YZnIn2 in P4/mmm, neutral Y-on-In antisite, 32-atom cell by DFT (PBEsol) → density of electronic states g(E) within roughly 0.4 eV on either side of the Fermi level 0.436 states/eV per atom
chalcopyrite MgGeAs2, substitutional Se on the Mg site, substitution level 1/10 by HSE06 hybrid DFT → calculated widest DOS gap near the Fermi level EF 1.424 eV, calculated ε(lowest unoccupied) − ε(highest occupied) 1.424 eV
La3Pt4Ge2 in C2/m, (010) facet, thickness t = 4.3 Å by DFT (PBEsol) → γ_surf 1.16 J m-2
Sc3Cu2Ga9 in C2/m, substitutional Zr on the Sc site (next to 2 Cu and 10 Ga), substitution level 1/6 by r2SCAN meta-GGA → a-axis length 10.63 Å, b lattice parameter 11.69 Å, cell length c 3.988 Å, mean dopant–neighbour distance over the 12 closest atoms 2.972 Å, relative change in volume per atom -0.017 %